Computed values

The (100) surface of In$_{2}$SeS [No. 31] (6.0 Å thick film) was studied in MACE-MPA-0+D3(BJ) (machine-learned potential), where its surface energy γ equals 0.71 J/m².

The (100) surface of Ga$_{2}$S$_{3}$ [No. 44] (9.1 Å thick film) was studied in DFT-LDA, where its E$_{vac}$ − E$_{CBM}$ equals 4.30 eV.

The (100) surface of Na$_{3}$HF$_{2}$ [No. 12] (10.0 Å thick film) was studied in PW91, where its calculated bandgap energy equals 3.51 eV.

Within AM05, NaTl [Fd-3m] is found to have a N(E) within ~0.2 eV of E$_{F}$ of 0.328 states/eV per atom and a Fermi velocity averaged over the Fermi surface of 7.163 10⁵ m/s.